sapphire (Al2O3), Ga–F complex (GaAl–FO), charge 0, spin 1/2, about C1 symmetry, nucleus: O with 3 Al at 1.82 to 1.94 Å and 1 Ga at 1.93 Å, 1.93 Å from the atom with the most spin; DFT-HSE06 (remark: this charge is never the stable one); isotropic hyperfine parameter a for ¹⁷O -106 MHz; electron–nuclear dipolar coupling constant T for ¹⁷O (A∥ = A_iso + 2T) -13.3 MHz; oxygen-17 quadrupole coupling constant (QCC) 2.50 MHz; asymmetry parameter η 0.23; Voronoi spin population of the atom 0.085 electrons; s contribution to the site's PAW-sphere spin magnetisation 0.012 electrons
monoclinic HfO2, Cu–N complex (Cu_i–N_O), charge +1, spin 1/2, on the O site with 3 Hf at a mean 2.08 Å, about C1 symmetry, nucleus: O with 1 Cu at 1.95 Å and 3 Hf at 2.15 to 2.19 Å, 1.95 Å from the atom with the most spin, mean of 2 alike; DFT-HSE06; isotropic hyperfine parameter a for ¹⁷O -48.7 MHz; electron–nuclear dipolar coupling constant T for ¹⁷O (A∥ = A_iso + 2T) -17.6 MHz; oxygen-17 quadrupole coupling constant (QCC) -3.02 MHz; asymmetry parameter η 0.86; Voronoi spin population of the atom 0.098 electrons; s contribution to the site's PAW-sphere spin magnetisation 0.006 electrons
low quartz (SiO2), K interstitial defect (K_i), charge 0, spin 1/2, about C1 symmetry, nucleus: O with 2 Si at 1.60 to 1.75 Å and 1 K at 2.76 Å, 1.75 Å from the atom with the most spin; PBEsol on HSE06 geometries (remark: this charge is never the stable one); isotropic hyperfine parameter a for ¹⁷O -111 MHz; electron–nuclear dipolar coupling constant T for ¹⁷O (A∥ = A_iso + 2T) -17.5 MHz; oxygen-17 quadrupole coupling constant (QCC) -3.76 MHz; Voronoi spin population of the atom 0.129 electrons
cubic Y2O3 (Ia-3), Ca on Y's site next to Ge on Y's site, charge +1, spin 1/2, on the Y site with 6 O at a mean 2.28 Å and the Y site with 6 O at a mean 2.28 Å, about C1 symmetry, nucleus: O with 4 Y at 2.20 to 2.36 Å, 2.75 Å from the atom with the most spin; PBEsol on HSE06 geometries; isotropic hyperfine parameter a for ¹⁷O -10.3 MHz; electron–nuclear dipolar coupling constant T for ¹⁷O (A∥ = A_iso + 2T) -16.8 MHz; oxygen-17 quadrupole coupling constant (QCC) 1.25 MHz; Voronoi spin population of the atom 0.108 electrons
tetragonal rutile SnO2, vanadium-on-Sn substitution, charge 0, spin 1/2, about D2h symmetry, nucleus: O with 1 V at 1.97 Å and 2 Sn at 2.08 Å, 1.97 Å from the atom with the most spin, mean of 4 alike; r2SCAN on HSE06 geometries (remark: in a test radical the isotropic part was over 25% off the all-electron value); isotropic hyperfine parameter a for ¹⁷O 2.74 MHz; electron–nuclear dipolar coupling constant T for ¹⁷O (A∥ = A_iso + 2T) -2.21 MHz
alpha-quartz GeO2 (P3121), F on O's site next to Y on Ge's site, charge +1, spin 1/2, about C1 symmetry, nucleus: O with 1 Ge at 1.71 Å and 1 Y at 2.05 Å, 2.85 Å from the atom with the most spin; DFT-HSE06; isotropic hyperfine parameter a for ¹⁷O -9.06 MHz; electron–nuclear dipolar coupling constant T for ¹⁷O (A∥ = A_iso + 2T) -5.91 MHz; oxygen-17 quadrupole coupling constant (QCC) -5.74 MHz; asymmetry parameter η 0.15; Voronoi spin population of the atom 0.033 electrons; s contribution to the site's PAW-sphere spin magnetisation 0.001 electrons
anatase TiO2, Co-on-Ti substitution (CoTi), charge 0, spin 1/2, about C2v symmetry, nucleus: O with 3 Ti at 1.93 to 1.98 Å, 3.83 Å from the atom with the most spin, mean of 4 alike; DFT-HSE06 (remark: a lower, rearranged state exists); isotropic hyperfine parameter a for ¹⁷O -0.93 MHz; electron–nuclear dipolar coupling constant T for ¹⁷O (A∥ = A_iso + 2T) -0.82 MHz; oxygen-17 quadrupole coupling constant (QCC) -1.30 MHz; asymmetry parameter η 0.53; Voronoi spin population of the atom 0.004 electrons; PAW-sphere p spin population of the atom 0.004 electrons
β-Ga2O3 (C2/m), Li–F complex (LiGa–FO), charge 0, spin 1/2, on the Ga site with 4 O at a mean 1.84 Å and the O site with 3 Ga at a mean 1.91 Å, about C1 symmetry, nucleus: O with 2 Ga at 1.89 to 2.02 Å and 1 Li at 1.95 Å, with the most spin; DFT-HSE06; isotropic hyperfine parameter a for ¹⁷O -58.6 MHz; electron–nuclear dipolar coupling constant T for ¹⁷O (A∥ = A_iso + 2T) -128 MHz; oxygen-17 quadrupole coupling constant (QCC) -12.7 MHz; asymmetry parameter η 0.51; Voronoi spin population of the atom 0.839 electrons; s contribution to the site's PAW-sphere spin magnetisation 0.013 electrons
tetragonal SrTiO3 (I4/mcm), Ir-on-Ti substitution (IrTi), charge +1, spin 1, about C1 symmetry, nucleus: O with 1 Ir at 1.88 Å, 1 Ti at 2.13 Å and 2 Sr at 2.68 to 2.69 Å, 1.88 Å from the atom with the most spin; DD-PBE0 on HSE06 geometries (remark: some of the distortion may be the host's own); isotropic hyperfine parameter a for ¹⁷O -8.21 MHz; electron–nuclear dipolar coupling constant T for ¹⁷O (A∥ = A_iso + 2T) 11.3 MHz; oxygen-17 quadrupole coupling constant (QCC) -3.90 MHz; Voronoi spin population of the atom 0.274 electrons
HfZrO4 (Pc), Fe-on-Hf substitution (FeHf), polar orthorhombic phase, Hf and Zr in alternate (001) planes, charge +1, spin 5/2, about C1 symmetry, nucleus: O with 1 Fe at 1.88 Å, 1 Hf at 2.11 Å and 1 Zr at 2.23 Å, 1.88 Å from the atom with the most spin; PBEsol on HSE06 geometries (remark: a lower, rearranged state exists; not a gapped ground state in this method); isotropic hyperfine parameter a for ¹⁷O -3.80 MHz; electron–nuclear dipolar coupling constant T for ¹⁷O (A∥ = A_iso + 2T) -5.49 MHz; oxygen-17 quadrupole coupling constant (QCC) -3.69 MHz; Voronoi spin population of the atom 0.170 electrons
B1 MgO, Ge-on-Mg substitution (GeMg), charge +1, spin 1/2, about Oh symmetry, nucleus: O with 1 Ge at 2.08 Å and 5 Mg at 2.13 to 2.15 Å, 2.08 Å from the atom with the most spin, mean of 6 alike; DD-PBE0 on HSE06 geometries (remark: this charge is never the stable one); isotropic hyperfine parameter a for ¹⁷O -95.2 MHz; electron–nuclear dipolar coupling constant T for ¹⁷O (A∥ = A_iso + 2T) -15.6 MHz; oxygen-17 quadrupole coupling constant (QCC) -2.66 MHz; Voronoi spin population of the atom 0.094 electrons
zircon-type HfSiO4, vacancy–F complex (VHf–FO), charge 0, spin 1/2, about C1 symmetry, nucleus: O with 1 Si at 1.69 Å and 1 Hf at 2.39 Å, with the most spin; DFT-HSE06 (remark: this charge is never the stable one); isotropic hyperfine parameter a for ¹⁷O -40.0 MHz; electron–nuclear dipolar coupling constant T for ¹⁷O (A∥ = A_iso + 2T) -131 MHz; oxygen-17 quadrupole coupling constant (QCC) -14.9 MHz; asymmetry parameter η 0.31; Voronoi spin population of the atom 0.894 electrons; s contribution to the site's PAW-sphere spin magnetisation 0.011 electrons
hexagonal La2O3 (P-3m1), Sr–Al complex (SrLa–AlLa), charge 0, spin 1/2, about C1 symmetry, nucleus: O with 4 La at 2.38 to 2.47 Å, 2.91 Å from the atom with the most spin; r2SCAN on HSE06 geometries (remark: a lower, rearranged state exists; in a test radical the isotropic part was over 25% off the all-electron value); isotropic hyperfine parameter a for ¹⁷O -6.41 MHz; electron–nuclear dipolar coupling constant T for ¹⁷O (A∥ = A_iso + 2T) -7.31 MHz
monoclinic ZrO2 (P21/c), N–Ge complex (NO–GeZr), charge 0, spin 1/2, on the O site with 3 Zr at a mean 2.09 Å, about C1 symmetry, nucleus: O with 1 Ge at 2.00 Å and 3 Zr at 2.18 to 2.34 Å, 2.9 Å from the atom with the most spin; PBEsol on HSE06 geometries (remark: this charge is never the stable one); isotropic hyperfine parameter a for ¹⁷O -2.10 MHz; electron–nuclear dipolar coupling constant T for ¹⁷O (A∥ = A_iso + 2T) -3.18 MHz; oxygen-17 quadrupole coupling constant (QCC) -3.21 MHz; Voronoi spin population of the atom 0.018 electrons
wurtzite ZnO, vacancy–S complex (VZn–SO), charge +1, spin 1/2, about C1 symmetry, nucleus: O with 4 Zn at 1.93 to 2.01 Å, 3.7 Å from the atom with the most spin; DFT-HSE06; isotropic hyperfine parameter a for ¹⁷O -7.05 MHz; electron–nuclear dipolar coupling constant T for ¹⁷O (A∥ = A_iso + 2T) -3.55 MHz; oxygen-17 quadrupole coupling constant (QCC) -0.92 MHz; asymmetry parameter η 0.22; Voronoi spin population of the atom 0.021 electrons; s contribution to the site's PAW-sphere spin magnetisation 0.001 electrons